Calculated properties

C₄K₃N₄O₂Tc (space group P1̄); DFT-r2SCAN; maximum polar-mode LO frequency ωLO 2174 1/cm
CaZrV2O8 (space group I-4m2); DFT-r2SCAN (remark: signs depend on the cell's orientation); linear EO (Pockels) coefficient r13 4.91 pm/V; linear EO (Pockels) coefficient r51 3.68 pm/V
Ni3Sn-type LaAl3 (space group P63/mmc); DFT-r2SCAN; Δa/a (%) per 1% ΔV/V 0.37; percentage change in lattice constant c for a volume change of 1% 0.25
MnP-type nickel monosilicide (space group Pnma); DFT-r2SCAN; √⟨u_a²⟩ of Ni at 298 K 0.061 Å; rms vibrational amplitude of Ni in the b direction at 298 K 0.070 Å; rms vibrational amplitude of nickel in the c direction at 298 K 0.062 Å; √⟨u_a²⟩ of Si at 298 K 0.067 Å; rms vibrational amplitude of Si in the b direction at 298 K 0.066 Å; rms vibrational amplitude of silicon in the c direction at 298 K 0.070 Å
reidite-type hafnium orthosilicate; DFT-r2SCAN; ε_inf 4.02; ε_ion 9.96; real part of the refractive index 2.01; birefringence magnitude 0.013; sub-gap reflectivity R 0.112; electronic polarizability volume 6.98 Å³ per formula unit [lab value: HfSiO4 (phase not stated): electronic permittivity = 3.8]
ZnSe (space group R3m); DFT-r2SCAN; centre of the most intense infrared absorption band 205 1/cm; intensity of the strongest IR band 150 km/mol; total integrated IR intensity 342 km/mol; maximum polar-mode LO frequency ωLO 249 1/cm [lab value: ZnSe (F-43m): zone-centre LO phonon = 253 cm⁻¹ (Raman scattering)]
GeO₅Sr₃ (space group P4̄3m); DFT-r2SCAN (remark: signs depend on the cell's orientation); linear EO (Pockels) coefficient r41 -3.47 pm/V
BaP₄Te₂ (space group Pnma), n-type carriers; HSE06+SOC; Seebeck coefficient S at room temperature and doping concentration 1e+18 cm⁻³ -421 μV K⁻¹; Seebeck coefficient S at room temperature and doping concentration 1e+19 cm⁻³ -230 μV K⁻¹; Seebeck coefficient S at room temperature and doping concentration 1e+20 cm⁻³ -91 μV K⁻¹; Seebeck coefficient S at room temperature and doping concentration 1e+21 cm⁻³ -46 μV K⁻¹